Computed values

Crystal & Symmetry & System & Functional & Remark & Result \\
\hline
InGaZnO$_4$ & P2/m & Fe replacing Ga, Ga and Zn ordered in rows, charge 0, spin 5/2, about Cs symmetry, nucleus: O with 1 Fe at 1.89 Å, 2 Zn at 1.97 Å and 1 Ga at 2.17 Å, 1.89 Å from the atom with the most spin & r2SCAN on HSE06 geometries & - & C$_Q$(¹⁷O) 1.69 MHz; Voronoi spin population of the atom 0.195 electrons \\
alpha-quartz SiO2 & P3221 & Fe on Si's site, charge -1, spin 5/2, about C2 symmetry, nucleus: O with 1 Si at 1.58 Å and 1 Fe at 1.84 Å, 1.84 Å from the atom with the most spin, mean of 2 alike & r2SCAN on HSE06 geometries & - & C$_Q$(¹⁷O) -3.05 MHz; Voronoi spin population of the atom 0.186 electrons \\
hydroxylated monoclinic ZrO2(-111), with 4.5 bridging OH per nm² & - & reaction O-H* + Hf(NMe2)4 → O-Hf(NMe2)3* + HNMe2 (Hf(NMe2)4 = tetrakis(dimethylamido)hafnium), 1.33 nm² cell & ωB97M-V//r2SCAN+rVV10 & not checked against measurements; the gaseous product is hardly bound there & final-state energy with products adsorbed, relative to reactants at infinite separation -3.48 eV \\
H$_2$Se adsorbed on the clean Ir(111) surface & - & coverage 0.98 per nm², reacted: split into Se (on Ir) and 2 × H (on Ir), 2 Se-H bonds opened & r2SCAN+rVV10 & this method missed its lab check; other products may be lower & energy change on reactive adsorption of the gas-phase molecule (negative if exothermic) -3.68 eV \\